r2SCAN+rVV10+SOC predicts that a 2D sheet of β-H₂CoO₂ (3-layer stack) has a magnetic moment of 0.60 μB per atom.

r2SCAN meta-GGA gives the (100) surface of NbFeNi2 (space group I4/mmm) (3.6 Å film) a magnetic moment of 0.46 μB per atom.